DFT results

CH₃ on the Si-terminated (112) surface of tetragonal MoSi₂ bearing 4.0 N(CH₃)₂ species per nm², 1.24 nm² cell by rev-vdW-DF2 → shortest bond from adsorbate C to surface Si 1.91 Å, C-H bond length within the adsorbate 1.10 Å
CH adsorbed on the Si-terminated Mo₃Si(110) surface pre-covered by 11.8 N nm⁻², 1.35 nm² cell by rev-vdW-DF2 (remark: the surface itself rearranges; the layer rearranges into a higher form than its reference, and a lower one may exist; the layer has a lower arrangement that the search missed; may include a further rebuilding of the surface) → shortest bond from adsorbate C to surface Si 1.83 Å, shortest bond from adsorbate C to surface Mo 2.32 Å, C-H bond length within the adsorbate 1.10 Å